Computed values

gaseous (1,3-cyclohexadiene)(methylcyclopentadienyl)iridium (Ir(MeCp)(chd)), Ir atom (bonded to 9 C), free molecule by r²SCAN+rVV10 -> shortest bond length Ir-C 2.11 Å, longest bond length Ir-C 2.27 Å